DFT results

Q: What does DFT (r2SCAN) give for an O atom (neighbours Ga at 1.86 Å (which has 4 O), Ga at 2.08 Å (4 O), In at 2.13 Å (5 O), In at 2.47 Å (6 O); 2.46 Å from the defect) at an O vacancy (charge 0; the missing O was bonded to 1 In and 2 Ga; nearest metals In at 1.8 Å, Ga at 1.8 Å, Ga at 2.7 Å, Ga at 3.0 Å and In at 3.6 Å) in amorphous In-Ga oxide (In:Ga = 2:1) (remark: such values missed their lab check; a learned potential made the glass; the structure isn't a minimum in HSE06; it may ionize in a larger cell)?
A: The C_Q(¹⁷O) is 3.95 MHz and the quadrupole asymmetry parameter η is 0.43.

Task: estimate the r2SCAN with HSE06 band edges result for a substitutional Nb impurity at the Al site in alpha-aluminium fluoride.
Answer: ZPL energy for hole capture by the 0 charge state 6.04 eV, relaxation energy E_rel (hole capture, initial charge 0) 1.46 eV, average phonon energy for hole capture in charge state 0 81 meV, S (Huang–Rhys, lower bound) for h⁺ capture at q = 0 18.0, ΔEb (classical, nonradiative hole capture, q = 0) 3.59 eV and emission bandwidth at 300 K for hole capture by a center of charge 0 0.85 eV